Simulation summary

gas-phase reaction Ir(MeCp)(C4H6) → Ir(MeCp) + butadiene, C4H6: butadiene / PBE0-D3(BJ) / minimum Ir-C distance to the leaving ligand in the reactant 2.108 Å / r_max(Ir–C), leaving ligand, reactant 2.120 Å / total Wiberg-Mayer bond order to the dissociating ligand 2.00 / sum of Bader atomic charges over the leaving ligand in the reactant -0.34 e / unrelaxed electronic dissociation energy 707 kJ/mol
gas-phase reaction Ir(acac)(chd) → Ir(acac) + chd, acac: acetylacetonato, chd: 1,3-cyclohexadiene / PBE0-D3(BJ) / minimum Ir-C distance to the leaving ligand in the reactant 2.069 Å / r_max(Ir–C), leaving ligand, reactant 2.103 Å / total Wiberg-Mayer bond order to the dissociating ligand 2.21 / sum of Bader atomic charges over the leaving ligand in the reactant -0.14 e / unrelaxed electronic dissociation energy 638 kJ/mol
gas-phase reaction Ir(Me-amd)(chd) → Ir(Me-amd) + chd, Me-amd: N,N'-dimethylacetamidinato, chd: 1,3-cyclohexadiene / PBE0-D3(BJ) / minimum Ir-C distance to the leaving ligand in the reactant 2.077 Å / r_max(Ir–C), leaving ligand, reactant 2.117 Å / total Wiberg-Mayer bond order to the dissociating ligand 2.15 / sum of Bader atomic charges over the leaving ligand in the reactant -0.23 e / unrelaxed electronic dissociation energy 610 kJ/mol
gas-phase reaction Ir(MeCp)(cod) → Ir(MeCp) + cod, cod: 1,5-cyclooctadiene / PBE0-D3(BJ) / minimum Ir-C distance to the leaving ligand in the reactant 2.093 Å / r_max(Ir–C), leaving ligand, reactant 2.107 Å / total Wiberg-Mayer bond order to the dissociating ligand 2.27 / sum of Bader atomic charges over the leaving ligand in the reactant -0.33 e / unrelaxed electronic dissociation energy 714 kJ/mol